DFT results

DFT (r2SCAN) gives oxygen vacancy defect in an amorphous Al2O3 capacitor with top and bottom Mo(110) electrodes (1.1 Å from the electrode's outer plane at interface 1, at a site bonded to 1 Al + 3 Mo, 8.9×10¹³ per cm²) (remark: one site in one model) a number of electrons the electrode gains from the defect, from Bader analysis of 1.10 and a minimum Mo-Mo distance across the vacant site of 2.65 angstrom.